Relaxed structures from a DFT study of these cases:
- Fe on Ga's site with added H near the interface of Al2O3 on GaN(0001)
- Fe on Ga's site near the interface of Al2O3 on GaN(0001)

They can include metastable forms and reference structures, such as a clean host or a free molecule. Learned potentials proposed many of the starting structures, and made any amorphous part.

A periodic cell (Al52FeGa74H5N75O79, net moment 4 μB), relaxed in r2SCAN:
286
Lattice="11.4785 0 0 -0.4415 11.47 0 -0.3313 -0.3754 23.6772" pbc="T T T"
N 7.862 5.505 0.036
N 0.794 10.095 0.031
N 8.74 2.465 0.105
N 2.525 4.014 0.076
N 10.954 4.795 0.121
N 6.963 8.56 0.146
N 6.539 0.18 0.224
N 0.336 1.696 0.184
N 4.748 6.271 0.167
N 1.684 7.069 0.246
N 3.906 9.371 0.186
N 10.045 7.839 0.287
N 9.154 10.896 0.28
Ga 5.16 1.492 0.667
Ga 2.158 2.203 0.696
Ga 7.355 3.746 0.671
Ga 4.312 4.475 0.749
Ga 2.545 10.635 0.738
Ga 8.299 0.741 0.844
Ga 10.474 3.018 0.764
Ga 1.224 5.252 0.799
Ga 9.576 6.012 0.802
Ga 6.556 6.757 0.77
Ga 3.481 7.579 0.815
Ga 0.342 8.364 0.828
Ga 5.671 9.836 0.82
Ga 10.966 11.345 0.79
Ga 8.685 9.089 0.881
N 5.187 1.452 2.656
N 2.112 2.213 2.665
N 10.502 2.984 2.715
N 7.397 3.739 2.671
N 4.307 4.498 2.71
N 1.228 5.275 2.741
N 6.531 6.795 2.729
N 2.543 10.632 2.701
N 10.953 11.385 2.732
N 8.287 0.703 2.77
N 9.614 6.027 2.752
N 3.436 7.569 2.751
N 0.355 8.339 2.761
N 8.724 9.097 2.803
N 5.652 9.864 2.755
Ga 3.434 0.948 3.332
Ga 0.354 1.709 3.349
Ga 5.642 3.225 3.329
Ga 6.508 0.194 3.362
Ga 8.727 2.494 3.366
Ga 2.548 3.987 3.357
Ga 10.943 4.76 3.385
Ga 7.842 5.508 3.359
Ga 4.763 6.281 3.355
Ga 1.672 7.056 3.396
Ga 10.063 7.814 3.392
Ga 6.958 8.576 3.402
Ga 3.873 9.363 3.36
Ga 0.796 10.121 3.39
Ga 9.176 10.892 3.386
N 6.517 0.188 5.312
N 3.427 0.948 5.29
N 0.347 1.706 5.305
N 8.74 2.477 5.322
N 5.646 3.233 5.289
N 2.539 3.994 5.316
N 10.944 4.76 5.338
N 7.852 5.525 5.311
N 4.76 6.296 5.309
N 1.661 7.057 5.346
N 10.07 7.82 5.344
N 6.968 8.593 5.344
N 3.873 9.357 5.309
N 0.786 10.118 5.331
N 9.176 10.886 5.33
Ga 5.188 1.456 5.943
Ga 4.315 4.505 5.923
Ga 6.531 6.8 5.949
Ga 3.433 7.573 5.949
Ga 2.552 10.633 5.943
Ga 11.383 -0.076 5.959
Ga 8.287 0.688 5.957
Ga 2.104 2.209 5.965
Ga 10.508 2.974 5.974
Ga 7.408 3.746 5.95
Ga 1.225 5.272 5.989
Ga 9.615 6.036 5.967
Ga 0.35 8.344 6.008
Ga 8.746 9.098 5.971
Ga 5.636 9.875 5.955
N 11.354 -0.069 7.899
N 8.287 0.676 7.911
N 5.184 1.463 7.889
N 2.096 2.205 7.925
N 10.514 2.971 7.935
N 7.417 3.749 7.9
N 4.313 4.514 7.867
N 9.612 6.038 7.917
N 6.54 6.816 7.893
N 3.429 7.574 7.899
N 8.763 9.093 7.922
N 5.638 9.884 7.904
N 2.582 10.629 7.878
N 1.218 5.275 7.96
N 0.36 8.367 7.965
Ga 8.737 2.458 8.537
Ga 5.638 3.242 8.502
Ga 2.569 3.985 8.537
Ga 4.768 6.301 8.487
Ga 6.98 8.616 8.514
Ga 3.872 9.356 8.538
Ga 6.509 0.207 8.552
Ga 3.433 0.936 8.57
Ga 0.339 1.678 8.614
Ga 10.905 4.763 8.577
Ga 7.848 5.537 8.555
Ga 1.672 7.082 8.579
Ga 10.081 7.809 8.587
Fe 0.814 10.201 8.648
Ga 9.179 10.879 8.575
H 1.58 0.026 9.333
N 5.631 3.254 10.429
N 4.781 6.32 10.41
N 6.99 8.666 10.446
N 6.488 0.25 10.501
N 3.405 0.917 10.539
N 8.738 2.452 10.476
N 2.601 3.968 10.5
N 7.812 5.532 10.519
N 10.065 7.745 10.542
N 3.853 9.373 10.479
N 9.22 10.885 10.524
N 0.339 1.633 10.625
N 10.875 4.742 10.554
N 1.699 7.018 10.564
N 0.797 9.98 10.642
Ga 7.391 3.719 11.047
Ga 1.226 5.207 11.002
Ga 10.471 2.928 11.14
Ga 4.376 4.556 11.066
Ga 6.51 6.869 11.068
Ga 3.488 7.584 11.087
Ga 8.775 9.107 11.092
Ga 5.634 9.922 11.057
Ga 8.281 0.669 11.174
Ga 5.15 1.522 11.169
Ga 2.123 2.208 11.198
Ga 2.544 10.603 11.229
Ga 9.531 6.015 11.273
Ga 0.332 8.203 11.266
Ga -0.517 11.267 11.32
H 8.317 0.613 12.708
O 1.104 5.025 12.836
O 6.585 7.386 12.833
O 4.788 1.941 12.944
O 7.316 3.369 12.872
O 4.772 4.78 12.911
O 3.882 7.511 12.889
O 9.076 8.966 12.923
O 5.338 9.998 12.875
O 1.835 2.448 13.039
O 10.393 3.002 13.08
O 9.033 6.132 13.135
O -0.256 10.718 13.114
O 2.562 10.838 13.107
O 0.221 7.846 13.176
Al 5.604 3.313 13.741
Al 8.143 7.675 13.662
Al 0.509 3.586 13.787
Al 5.298 8.383 13.805
Al 8.726 2.904 13.884
Al 4.029 6.068 13.915
Al 0.84 6.372 13.941
Al 4.176 10.895 13.94
Al 10.569 9.201 14.079
Al 1.134 11.143 14.319
Al 2.846 2.404 14.519
O 8.652 1.332 14.75
O -0.29 5.233 14.829
O 2.431 6.197 14.76
Al 9.341 5.738 14.913
O 6.966 8.623 14.852
O 5.533 0.476 15.012
O 4.119 3.603 14.992
O 4.258 9.422 14.974
O 5.083 6.858 15.061
O 9.647 7.628 15.103
O 0.419 0.787 15.184
O 3.041 0.754 15.227
O 6.649 2.982 15.224
O 8.974 4.019 15.183
O 0.714 9.626 15.237
O 9.44 10.248 15.225
Al 10.145 0.506 15.371
O 1.361 3.149 15.353
Al 7.022 1.18 15.591
O 7.53 5.946 15.652
Al 7.956 9.645 15.944
Al 6.5 7.321 16.126
Al 7.459 4.226 16.287
Al 4.495 0.85 16.5
Al 2.425 6.501 16.505
Al 0.626 1.984 16.635
Al -0.155 5.077 16.633
O 7.248 11.098 16.56
Al 4.34 3.97 16.722
Al 4.073 9.167 16.663
O 10.322 1.455 16.839
O 2.592 8.224 16.847
O 0.746 6.517 16.889
Al 0.976 9.096 16.892
O 9.731 5.832 16.962
Al 9.618 7.617 17.021
O 7.967 8.276 17.084
O 6.145 1.449 17.207
O 3.811 2.377 17.282
O 5.329 8.061 17.349
O 5.918 4.532 17.365
O 3.224 5.22 17.413
O 10.765 8.908 17.437
O 0 3.567 17.507
O 3.976 10.762 17.46
O 8.5 3.828 17.773
Al 9.551 2.464 18.028
Al 7.14 0.375 18.079
O 1.505 1.402 18.121
O 1.554 9.861 18.474
Al 9.058 5.368 18.697
O 8.488 1.194 18.76
Al 3.298 2.329 18.971
O 9.693 7.23 19.005
Al 5.07 7.684 19.063
Al 10.265 9.31 19.118
Al 1.528 -0.015 19.205
Al 5.889 4.645 19.194
O 5.902 10.803 19.253
O -0.635 11.028 19.309
Al 0.308 3.477 19.383
O 2.133 3.685 19.351
O 10.704 4.968 19.448
Al 2.925 5.329 19.372
O 4.645 6.018 19.418
O 3.744 8.819 19.424
O 8.676 10.13 19.352
Al 4.088 10.661 19.36
O 10.558 2.206 19.5
O 1.67 6.65 19.456
O 3.393 0.611 19.6
Al 9.858 0.509 19.678
O 4.807 3.279 19.669
O 7.531 5.215 19.703
Al 1.941 8.453 19.651
Al -0.199 6.674 19.817
O 6.497 8.1 19.936
Al 7.108 9.694 19.865
O 0.111 8.51 20.079
O 1.577 -0.274 21.135
O 6.729 2.092 21.34
O 0.532 3.629 21.31
O 3.041 5.145 21.301
O 3.975 10.629 21.324
O 9.319 0.636 21.411
O 3.401 2.294 21.548
O 5.803 4.78 21.531
O 2.037 8.656 21.47
Al 5.237 2.948 21.552
O 8.96 3.864 21.578
Al 7.6 5.138 21.648
O 10.783 6.325 21.557
O 7.236 9.765 21.634
Al 3.162 0.465 21.674
O 8.02 6.927 21.723
O 4.827 7.648 21.741
O 10.021 9.27 21.736
Al 0.473 9.598 21.762
Al 8.344 2.14 21.895
Al 2.231 3.651 21.864
Al 10.605 4.526 21.916
Al 6.629 8.075 21.886
Al 4.475 5.903 21.983
Al 3.663 9.01 22.009
Al 9.627 7.532 22.139
Al 8.76 10.484 22.14
H -0.018 1.301 22.84
H 6.243 -0.224 22.88
H 1.35 6.72 22.903
N 3.092 0.519 23.647
N 5.26 2.873 23.645

A periodic cell (Al52FeGa74H5N75O79, charge -1, net moment 5 μB), relaxed in r2SCAN:
286
Lattice="11.4785 0 0 -0.4415 11.47 0 -0.3313 -0.3754 23.6772" pbc="T T T"
N 7.863 5.502 0.032
N 0.793 10.092 0.022
N 8.74 2.463 0.098
N 2.526 4.012 0.074
N 10.954 4.792 0.114
N 6.964 8.556 0.139
N 6.539 0.177 0.214
N 0.335 1.694 0.174
N 4.751 6.268 0.158
N 1.685 7.066 0.237
N 3.908 9.369 0.18
N 10.046 7.835 0.28
N 9.152 10.892 0.273
Ga 5.161 1.489 0.666
Ga 2.158 2.199 0.693
Ga 7.356 3.742 0.674
Ga 4.314 4.473 0.747
Ga 2.545 10.631 0.735
Ga 8.298 0.739 0.842
Ga 10.474 3.015 0.762
Ga 1.223 5.249 0.798
Ga 9.578 6.008 0.803
Ga 6.557 6.754 0.769
Ga 3.482 7.575 0.81
Ga 0.343 8.36 0.824
Ga 5.673 9.834 0.818
Ga 10.965 11.342 0.786
Ga 8.685 9.084 0.877
N 5.188 1.449 2.647
N 2.113 2.21 2.654
N 10.5 2.98 2.706
N 7.397 3.733 2.668
N 4.312 4.493 2.702
N 1.226 5.271 2.734
N 9.614 6.019 2.748
N 6.532 6.79 2.724
N 3.437 7.562 2.74
N 5.655 9.861 2.748
N 2.543 10.626 2.69
N 10.951 11.38 2.721
N 8.283 0.701 2.762
N 0.355 8.333 2.752
N 8.724 9.089 2.792
Ga 3.434 0.944 3.328
Ga 0.354 1.706 3.345
Ga 5.642 3.217 3.336
Ga 6.505 0.192 3.367
Ga 8.73 2.489 3.373
Ga 2.55 3.986 3.352
Ga 10.943 4.752 3.392
Ga 7.843 5.502 3.363
Ga 4.764 6.276 3.357
Ga 1.673 7.051 3.395
Ga 10.063 7.807 3.392
Ga 6.958 8.571 3.403
Ga 3.875 9.357 3.355
Ga 0.796 10.116 3.389
Ga 9.171 10.886 3.379
N 6.509 0.185 5.311
N 3.425 0.945 5.272
N 0.349 1.702 5.287
N 8.746 2.471 5.324
N 5.646 3.222 5.291
N 2.544 3.999 5.299
N 10.946 4.747 5.34
N 7.852 5.515 5.31
N 4.763 6.289 5.304
N 1.664 7.05 5.335
N 10.067 7.81 5.335
N 6.967 8.585 5.339
N 3.879 9.346 5.292
N 0.784 10.111 5.32
N 9.161 10.877 5.31
Ga 11.37 -0.08 5.948
Ga 4.317 4.499 5.927
Ga 3.434 7.568 5.95
Ga 2.558 10.627 5.938
Ga 8.283 0.681 5.962
Ga 5.173 1.446 5.965
Ga 2.106 2.211 5.954
Ga 10.521 2.955 6.001
Ga 7.41 3.734 5.959
Ga 1.228 5.268 5.992
Ga 9.617 6.026 5.973
Ga 6.532 6.794 5.951
Ga 0.349 8.336 6.011
Ga 8.747 9.091 5.971
Ga 5.635 9.869 5.958
N 2.616 10.607 7.844
N 11.298 -0.081 7.85
N 8.265 0.675 7.91
N 5.15 1.451 7.906
N 2.112 2.248 7.884
N 7.417 3.734 7.905
N 4.325 4.515 7.869
N 9.61 6.018 7.919
N 6.544 6.808 7.893
N 3.432 7.563 7.896
N 0.35 8.326 7.946
N 8.76 9.077 7.917
N 5.649 9.874 7.902
N 10.541 2.938 7.956
N 1.221 5.272 7.959
Ga 8.756 2.447 8.54
Ga 5.632 3.222 8.508
Ga 2.574 3.988 8.53
Ga 4.771 6.297 8.487
Ga 6.984 8.609 8.513
Ga 3.875 9.354 8.527
Ga 6.489 0.21 8.553
Ga 3.348 0.906 8.608
Ga 10.912 4.737 8.576
Ga 7.848 5.524 8.555
Ga 1.666 7.08 8.574
Ga 10.088 7.796 8.581
Fe 0.815 10.221 8.636
Ga 9.169 10.876 8.557
Ga 0.415 1.588 8.655
H 1.615 0.308 9.288
N 5.637 3.261 10.438
N 4.78 6.323 10.412
N 6.993 8.666 10.447
N 6.502 0.25 10.505
N 8.735 2.46 10.482
N 2.6 3.967 10.501
N 7.813 5.537 10.52
N 10.068 7.75 10.542
N 3.855 9.38 10.476
N 9.227 10.889 10.513
N 3.447 0.937 10.588
N 10.873 4.753 10.558
N 1.7 7.018 10.565
N 0.319 1.664 10.688
N 0.802 9.977 10.665
Ga 7.394 3.725 11.05
Ga 1.226 5.208 10.997
Ga 5.634 9.926 11.049
Ga 4.372 4.557 11.062
Ga 6.511 6.872 11.064
Ga 3.485 7.592 11.08
Ga 8.784 9.115 11.08
Ga 8.295 0.669 11.167
Ga 5.172 1.527 11.188
Ga 2.124 2.201 11.21
Ga 10.464 2.945 11.152
Ga 2.532 10.62 11.217
Ga 9.533 6.025 11.264
Ga 0.34 8.222 11.266
Ga -0.496 11.275 11.306
H 8.331 0.627 12.704
O 1.101 5.032 12.839
O 6.581 7.386 12.834
O 7.324 3.395 12.886
O 4.765 4.783 12.914
O 3.876 7.509 12.889
O 9.074 8.977 12.921
O 5.344 9.995 12.873
O 4.829 1.937 12.972
O 1.85 2.469 13.063
O 10.389 3.023 13.103
O 9.028 6.14 13.135
O -0.269 10.738 13.129
O 2.565 10.854 13.12
O 0.213 7.857 13.19
Al 5.612 3.329 13.744
Al 8.141 7.684 13.652
Al 0.513 3.591 13.786
Al 5.292 8.38 13.796
Al 8.73 2.914 13.89
Al 4.019 6.067 13.916
Al 0.832 6.38 13.937
Al 4.184 10.894 13.928
Al 10.569 9.218 14.063
Al 1.133 11.16 14.31
Al 2.841 2.428 14.547
O 8.646 1.342 14.761
O -0.3 5.252 14.832
O 2.419 6.206 14.768
Al 9.333 5.745 14.907
O 6.964 8.623 14.854
O 5.527 0.463 15.026
O 4.116 3.628 15.006
O 4.253 9.419 14.969
O 5.077 6.856 15.062
O 9.636 7.63 15.11
O 0.416 0.808 15.179
O 6.641 2.988 15.239
O 8.973 4.025 15.198
O 0.72 9.653 15.247
O 9.44 10.25 15.228
O 3.028 0.784 15.257
Al 10.143 0.509 15.362
O 1.348 3.174 15.376
Al 7.013 1.183 15.592
O 7.524 5.945 15.663
Al 7.954 9.646 15.943
Al 6.495 7.322 16.12
Al 7.461 4.228 16.298
Al 4.486 0.85 16.502
Al 2.412 6.494 16.514
Al 0.619 1.979 16.635
Al -0.17 5.06 16.628
O 7.244 11.098 16.561
Al 4.349 3.978 16.732
Al 4.064 9.162 16.656
O 10.32 1.43 16.85
O 0.747 6.473 16.936
O 2.577 8.222 16.852
Al 0.979 9.127 16.896
O 9.725 5.834 16.975
Al 9.616 7.619 17.014
O 7.965 8.281 17.09
O 6.138 1.448 17.213
O 3.814 2.386 17.291
O 5.322 8.06 17.346
O 5.924 4.535 17.382
O 3.237 5.229 17.423
O 10.773 8.901 17.44
O -0.041 3.549 17.514
O 3.969 10.757 17.459
O 8.5 3.824 17.783
Al 9.565 2.467 18.026
Al 7.142 0.377 18.078
O 1.499 1.405 18.125
O 1.559 9.871 18.48
Al 9.059 5.369 18.699
O 8.488 1.198 18.761
Al 3.299 2.334 18.976
O 9.696 7.238 19.016
Al 5.069 7.684 19.06
Al 10.261 9.299 19.121
Al 1.523 -0.01 19.211
Al 5.892 4.648 19.208
O 5.9 10.801 19.249
O 2.127 3.689 19.342
O 8.673 10.128 19.346
O -0.636 11.02 19.312
Al 0.305 3.472 19.387
Al 2.926 5.329 19.372
O 4.647 6.02 19.429
O 3.745 8.819 19.422
Al 4.085 10.661 19.353
O 10.559 2.199 19.511
O 10.704 4.966 19.455
O 1.678 6.652 19.469
O 3.393 0.614 19.598
Al 1.944 8.455 19.65
Al 9.855 0.504 19.674
O 4.804 3.282 19.675
O 7.535 5.219 19.708
Al -0.192 6.673 19.813
O 6.498 8.097 19.93
Al 7.106 9.691 19.857
O 0.118 8.511 20.079
O 1.576 -0.27 21.134
O 6.73 2.093 21.332
O 0.535 3.627 21.309
O 3.043 5.14 21.299
O 3.976 10.629 21.318
O 9.315 0.631 21.406
O 3.397 2.293 21.543
O 5.806 4.779 21.524
O 2.041 8.662 21.468
Al 5.238 2.946 21.556
O 8.962 3.862 21.573
O 10.788 6.325 21.555
O 7.234 9.763 21.627
Al 3.163 0.464 21.674
Al 7.603 5.137 21.652
O 8.021 6.926 21.719
O 4.828 7.649 21.735
O 10.018 9.267 21.725
Al 0.473 9.598 21.759
Al 8.345 2.138 21.89
Al 2.232 3.65 21.869
Al 10.607 4.526 21.912
Al 6.63 8.072 21.883
Al 4.477 5.902 21.976
Al 3.666 9.011 22.007
Al 9.629 7.53 22.134
Al 8.757 10.481 22.136
H -0.018 1.299 22.83
H 6.243 -0.227 22.871
H 1.349 6.715 22.894
N 3.093 0.516 23.64
N 5.261 2.871 23.637

A periodic cell (Al52FeGa74H5N75O79, charge +4, net moment 2 μB), relaxed in r2SCAN:
286
Lattice="11.4785 0 0 -0.4415 11.47 0 -0.3313 -0.3754 23.6772" pbc="T T T"
N 0.797 10.089 0.024
N 8.752 2.456 0.129
N 2.539 4.011 0.089
N 10.945 4.792 0.1
N 7.865 5.499 0.055
N 6.565 0.153 0.236
N 0.361 1.693 0.208
N 4.754 6.276 0.167
N 1.692 7.075 0.236
N 6.974 8.547 0.156
N 3.921 9.369 0.17
N 10.046 7.841 0.289
N 9.16 10.891 0.284
N 5.644 3.223 0.392
Ga 5.175 1.39 0.709
Ga 2.178 2.202 0.704
Ga 10.49 3.02 0.743
Ga 2.547 10.61 0.7
Ga 7.467 3.767 0.758
Ga 4.283 4.533 0.779
Ga 1.208 5.266 0.757
Ga 9.586 6.021 0.794
Ga 6.566 6.755 0.776
Ga 3.485 7.589 0.803
Ga 0.342 8.36 0.813
Ga 5.683 9.81 0.82
Ga 10.97 11.329 0.767
Ga 8.318 0.728 0.861
Ga 8.691 9.087 0.883
N 5.228 1.431 2.686
N 2.133 2.214 2.742
N 10.502 2.992 2.707
N 7.43 3.742 2.737
N 4.337 4.515 2.729
N 1.218 5.296 2.714
N 6.546 6.793 2.743
N 2.551 10.603 2.68
N 10.958 11.367 2.723
N 8.311 0.695 2.795
N 9.625 6.027 2.76
N 3.445 7.565 2.756
N 0.359 8.34 2.763
N 8.735 9.094 2.82
N 5.66 9.855 2.769
Ga 3.492 0.883 3.259
Ga 0.302 1.689 3.272
Ga 5.663 3.221 3.337
Ga 2.566 4.069 3.279
Ga 6.546 0.169 3.383
Ga 8.747 2.483 3.393
Ga 10.946 4.762 3.38
Ga 7.861 5.522 3.384
Ga 4.786 6.302 3.367
Ga 1.677 7.066 3.381
Ga 10.071 7.81 3.387
Ga 6.97 8.571 3.407
Ga 3.885 9.351 3.36
Ga 0.805 10.114 3.364
Ga 9.19 10.878 3.396
N 6.539 0.18 5.335
N 3.473 0.908 5.259
N 0.347 1.695 5.287
Ga 2.152 2.228 5.317
N 5.654 3.226 5.302
N 2.561 4.048 5.273
N 10.955 4.747 5.346
N 7.864 5.525 5.335
N 4.77 6.3 5.322
N 3.87 9.362 5.332
N 0.796 10.119 5.329
N 8.764 2.468 5.35
N 1.664 7.057 5.356
N 10.083 7.815 5.366
N 6.977 8.594 5.357
N 9.211 10.885 5.365
Ga 5.219 1.453 5.949
Ga 4.342 4.51 5.928
Ga 2.547 10.626 5.935
Ga -0.065 -0.081 5.96
Ga 8.307 0.682 5.972
Ga 10.521 2.974 5.994
Ga 7.424 3.742 5.958
Ga 1.217 5.277 5.994
Ga 9.624 6.025 5.977
Ga 6.544 6.801 5.96
Ga 3.441 7.566 5.952
Ga 0.357 8.347 5.962
Ga 8.75 9.091 5.978
Ga 5.644 9.87 5.961
H 1.826 2.122 7.213
N 8.314 0.653 7.928
N 5.162 1.431 7.895
N 7.416 3.729 7.908
N 4.308 4.504 7.869
N 9.627 6.019 7.93
N 6.544 6.809 7.901
N 3.417 7.566 7.901
N 8.763 9.079 7.931
N 5.605 9.882 7.911
N 2.441 10.625 7.926
N 10.531 2.926 7.96
N 1.211 5.274 7.965
N 0.37 8.397 8.017
N -0.442 11.342 7.967
N 2.06 2.202 8.194
Ga 5.634 3.23 8.516
Ga 4.779 6.293 8.499
Ga 6.961 8.604 8.533
Ga 6.515 0.191 8.573
Ga 3.453 0.923 8.642
Ga 8.73 2.446 8.562
Ga 2.586 4.041 8.598
Ga 10.906 4.74 8.615
Ga 7.842 5.521 8.574
Ga 1.704 7.042 8.625
Ga 10.025 7.776 8.635
Ga 3.862 9.324 8.556
Fe 0.784 10.089 8.635
Ga 9.173 10.84 8.606
Ga 0.275 1.663 8.776
N 5.625 3.24 10.43
N 4.773 6.314 10.41
N 6.482 0.241 10.509
N 8.741 2.437 10.491
N 2.604 3.969 10.534
N 7.808 5.525 10.525
N 6.976 8.66 10.453
N 3.841 9.356 10.473
N 0.775 9.95 10.47
N 9.21 10.863 10.53
N 3.396 0.904 10.56
N 10.876 4.728 10.575
N 1.693 7.012 10.577
N 10.053 7.737 10.559
N 0.325 1.609 10.704
Ga 1.221 5.196 11.049
Ga 7.386 3.711 11.056
Ga 4.387 4.552 11.092
Ga 6.5 6.856 11.092
Ga 3.49 7.568 11.118
Ga 8.749 9.091 11.134
Ga 5.631 9.916 11.088
Ga 8.265 0.665 11.201
Ga 5.156 1.517 11.197
Ga 2.131 2.205 11.247
Ga 10.451 2.932 11.204
Ga 2.571 10.595 11.215
Ga 9.52 5.997 11.308
Ga 0.311 8.164 11.3
Ga -0.571 11.277 11.342
H 8.331 0.551 12.726
O 6.567 7.396 12.838
O 4.756 1.952 12.947
O 7.32 3.342 12.863
O 4.821 4.8 12.901
O 1.117 5.018 12.864
O 3.868 7.5 12.903
O 9.067 8.934 12.939
O 5.287 10.007 12.878
O -0.222 10.644 13.046
O 1.827 2.439 13.055
O 10.395 3.005 13.105
O 9.037 6.125 13.139
O 2.521 10.789 13.057
O 0.23 7.823 13.169
Al 5.61 3.316 13.741
Al 8.113 7.651 13.693
Al 0.513 3.586 13.826
Al 5.275 8.398 13.828
Al 8.72 2.906 13.904
Al 4.044 6.054 13.934
Al 0.861 6.366 13.975
Al 4.12 10.917 13.963
Al 10.555 9.147 14.117
Al 1.129 11.108 14.312
Al 2.868 2.378 14.514
O 8.662 1.328 14.741
O -0.269 5.213 14.846
O 2.446 6.188 14.779
O 4.115 3.629 14.944
Al 9.367 5.743 14.917
O 6.954 8.64 14.855
O 5.565 0.472 14.991
O 4.223 9.435 14.98
O 3.085 0.676 15.137
O 5.084 6.87 15.07
O 9.688 7.628 15.106
O 0.409 0.757 15.164
O 6.668 2.985 15.208
O 8.991 4.026 15.187
O 0.696 9.595 15.226
O 9.438 10.241 15.208
Al 10.133 0.494 15.387
O 1.384 3.11 15.366
Al 7.042 1.181 15.588
O 7.558 5.982 15.587
Al 7.953 9.65 15.948
Al 6.504 7.328 16.129
Al 7.478 4.253 16.244
Al 4.541 0.823 16.474
Al 2.428 6.508 16.52
Al 0.605 1.984 16.62
O 7.279 11.118 16.569
Al 4.333 3.981 16.671
Al -0.152 5.093 16.655
Al 4.069 9.17 16.671
O 10.322 1.464 16.844
O 0.738 6.549 16.875
O 2.594 8.226 16.872
Al 0.966 9.079 16.897
O 9.729 5.836 16.971
Al 9.625 7.623 17.033
O 7.971 8.271 17.076
O 6.148 1.455 17.199
O 3.788 2.358 17.15
O 5.916 4.611 17.245
O 3.21 5.198 17.413
O 5.334 8.077 17.353
O 0.014 3.577 17.518
O 10.755 8.927 17.451
O 3.973 10.771 17.465
O 8.477 3.843 17.769
Al 9.536 2.478 18.033
Al 7.146 0.384 18.08
O 1.534 1.381 18.093
O 1.554 9.864 18.481
Al 9.045 5.38 18.702
O 8.469 1.225 18.786
Al 3.116 2.259 18.761
Al 5.894 4.726 19.033
O 9.689 7.228 19.016
Al 5.073 7.709 19.066
Al 10.255 9.322 19.133
Al 1.518 -0.035 19.229
O 5.898 10.825 19.26
O -0.639 11.04 19.339
Al 0.29 3.489 19.4
O 2.125 3.655 19.351
Al 2.927 5.314 19.352
O 4.65 6.034 19.398
O 1.664 6.638 19.45
O 3.748 8.835 19.447
O 8.668 10.152 19.368
Al 4.086 10.678 19.358
O 10.564 2.205 19.497
O 4.814 3.329 19.451
O 10.676 4.959 19.489
O 3.393 0.659 19.611
Al 1.943 8.446 19.646
Al 9.844 0.521 19.692
O 7.49 5.222 19.693
Al -0.202 6.679 19.829
O 6.503 8.11 19.94
Al 7.099 9.711 19.875
O 0.112 8.516 20.086
Al 5.204 2.97 21.141
O 1.601 -0.256 21.151
O 0.545 3.623 21.324
O 3.049 5.137 21.278
O 3.987 10.643 21.323
O 9.279 0.648 21.424
O 6.624 2.076 21.488
O 2.041 8.655 21.47
O 3.537 2.344 21.614
O 8.919 3.842 21.574
O 5.762 4.694 21.578
Al 7.566 5.116 21.641
O 10.78 6.326 21.568
O 7.224 9.765 21.65
Al 3.203 0.487 21.662
O 8.005 6.899 21.733
O 4.836 7.63 21.743
O 10.013 9.268 21.739
Al 0.476 9.596 21.746
Al 8.3 2.132 21.919
Al 2.255 3.653 21.857
Al 10.586 4.52 21.877
Al 6.632 8.068 21.879
Al 4.475 5.889 21.975
Al 3.675 9.007 21.977
Al 9.614 7.528 22.133
Al 8.751 10.483 22.136
H 6.265 -0.25 22.891
H 0.026 1.306 22.862
H 1.358 6.745 22.892
N 3.109 0.524 23.664
